{"formula": "CoTa2O6", "sg": "P42/mnm", "xc": "HSE06", "net moment [μB/atom]": 0.00}
{"formula": "HgZn7Ge8Te8O48", "sg": "P312", "xc": "PBE0", "calculated band gap with spin-orbit coupling [eV]": 4.19, "density [g/cm³]": 6.34, "energy above competing phases [meV/atom]": 6}
{"formula": "Ag2HgSnTe3S", "sg": "Cm", "case": "(010) surface plane", "xc": "RPBE", "remark": "relaxed again to an a axis 10% longer than its try's", "adsorption energy of C by RPBE [eV]": 4.50}
{"formula": "LuCoB4", "sg": "Pbam", "xc": "r2SCAN", "volume [Å³/atom]": 9.0}